Computed values

InAlAsSb [P3m1], (11-20) surface, 6.5 Å film
functional: HISS+SOC
theoretical E_gap: 1.4 eV

Al3GaSb4 [#8]
functional: DFT-r2SCAN
theoretical E_gap: 0.8 eV

Mg4Be2TeSe2S3 [#8]
functional: DFT-HSE06
theoretical E_gap: 2.5 eV

Zn3Sr [#166]
functional: DFT-PBEsol
theoretical E_gap: 0.0 eV

Pt2IrY3Mg3 [#189], (10-10) face, 18.9 Å film
functional: HISS
theoretical E_gap: 0.0 eV

Ti5In4Al [P4/mmm]
functional: DFT-HSE06
theoretical E_gap: 0.0 eV

Ca8Sr4Ba [#12], (100) face, 18.9 Å film
functional: HSEsol
theoretical E_gap: 0.0 eV

La3RhSe2 [I4/mmm], (001) surface, 8.9 Å film
functional: DFT-HSE06
theoretical E_gap: 0.0 eV

Rh7Pt [Immm]
functional: PBEsol+DMFT
theoretical E_gap: 0.0 eV

NiIrY2 [#38], (010) face, 5.8 Å film
functional: DFT-HSE06
theoretical E_gap: 0.0 eV

Cu6Pt3Ni5Co2 [#1]
functional: DFT-HSE06
theoretical E_gap: 0.0 eV

Sc6Se2S3 [#12], (010) face, 16.4 Å film
functional: DFT (LDA)
theoretical E_gap: 0.0 eV